First-principles data

Q: What does PBEsol (partly with r²SCAN force constants) + T-matrix and Boltzmann transport give for Mg incorporated on the Zn sublattice (MgZn) in indium gallium zinc oxide (R3m) (ordered model, charge q = 0, n_def = 1×10²⁰ cm⁻³) (remark: the same calculation in r2SCAN missed its lab check; the real, disordered material conducts heat much less well)?
A: The mode-averaged phonon-defect scattering rate at ν = 1.5 THz is 0.30 ns⁻¹ and the mode-averaged phonon-defect scattering rate at ν = 2 THz is 0.98 ns⁻¹.

Q: What does r²SCAN on PBEsol geometries give for randomly distributed Ti_Al substitutional defects in aluminum (Fm-3m) (c = 12.0/100 per lattice site)?
A: The Fermi-level DOS per atom is 0.47 states/(eV atom).